Simulation summary

## La4Pt3Au5 [Pm]
DFT (r2SCAN) results
C46: -0.8 GPa

## ZrNb2Te6 [C2/m]
r2SCAN+rVV10 results
C46: 12.9 GPa